DFT results

Crystal & Symmetry & Functional & Result & lab value \\
\hline
Rh2CuTi3 & Cmmm & DFT (r2SCAN) & density 7.844 g/cm³; mean distance to the nearest neighbour 2.647 Å; lattice constant a 4.373 Å; lattice constant b 13.23 Å; lattice constant c 3.022 Å; mean distance from the Ti site to its 8 nearest neighbours 2.666 Å & - \\
RbO & Cmce & DFT (r2SCAN) & density 3.824 g/cm³; mean distance to the nearest neighbour 2.158 Å; lattice constant a 7.074 Å; lattice constant b 7.300 Å; lattice constant c 6.826 Å; mean distance from Rb to its 6 nearest neighbours 2.840 Å & RbO (Immm): density 3.8 g/cm³ \\
NaAu$_{3}$ZrSe$_{4}$ & P$\bar{4}$3m & DFT (r2SCAN) & density 7.007 g/cm³; mean distance to the nearest neighbour 2.626 Å; lattice constant a 6.231 Å; mean distance from the Au site to its 4 nearest neighbours 2.657 Å & - \\
Hg$_{3}$Al$_{3}$S$_{3}$IBr$_{2}$ & P31m & DFT-PBEsol & density 5.331 g/cm³; mean distance to the nearest neighbour 2.529 Å; lattice constant a 6.337 Å; lattice constant c 9.542 Å; mean distance from Br to its nearest neighbour 2.236 Å; mean distance from I to its nearest neighbour 2.474 Å & - \\